Simulation summary

With PET-OMAD-S (machine-learned potential), we obtain for CaCd2Zn2Se5 (R3m) (remark: without LO-TO splitting) a maximum zone-center phonon frequency (no LO-TO splitting) of 268 cm-1. Calculations on TaCoPtZn (I-4m2) with DFT (PBEsol) (remark: without LO-TO splitting) yield a maximum zone-center phonon frequency (no LO-TO splitting) of 220 cm-1. With DFT (r2SCAN), we obtain for MgZnSi2Sb3P (P1) (+1.6% axial strain in the [001] direction) (remark: without LO-TO splitting) a maximum zone-center phonon frequency (no LO-TO splitting) of 416 cm-1. With MACE-MPA-0 (machine-learned potential), we obtain for Ag2InBSe4 (I-4) (remark: without LO-TO splitting) a maximum zone-center phonon frequency (no LO-TO splitting) of 493 cm-1. With vdW-DF3-opt1, we obtain for RbIBr2 (P63/mmc) (remark: without LO-TO splitting) a maximum zone-center phonon frequency (no LO-TO splitting) of 206 cm-1. With PET-MAD-S 1.6 (machine-learned potential), we obtain for L12 TaCo3 (Pm-3m) (remark: without LO-TO splitting) a maximum zone-center phonon frequency (no LO-TO splitting) of 262 cm-1. Calculations on BaHfN2 (P4/nmm) with DFT (r2SCAN) (remark: without LO-TO splitting) yield a maximum zone-center phonon frequency (no LO-TO splitting) of 717 cm-1. Calculations on RbAu2PS4 (I222) with DFT (r2SCAN) (remark: without LO-TO splitting) yield a maximum zone-center phonon frequency (no LO-TO splitting) of 522 cm-1.